Simulation summary

We ran the Boltzmann equation for a metal (on r2SCAN's electron-phonon coupling, with PBEsol's spin-orbit correction) on LaSn2 (Cmmm) and found that its mean free path of electrons at 300 K in r2SCAN, with any correction for spin-orbit coupling is 5.0 nm, its phonon-limited resistivity at 300 K is 43.50 μΩ cm, its resistivity at 300 K of a square wire 8 nm wide in r2SCAN, with any correction for spin-orbit coupling is 50.2 μΩ cm, its Drude lifetime of the electrons at 300 K in r2SCAN, with any correction for spin-orbit coupling is 7.3 fs, its ratio of the highest to the lowest resistivity by direction in r2SCAN, with any correction for spin-orbit coupling is 1.99 and its phonon-limited resistivity at 300 K along the best direction in r2SCAN, with any correction for spin-orbit coupling is 32.50 μΩ cm.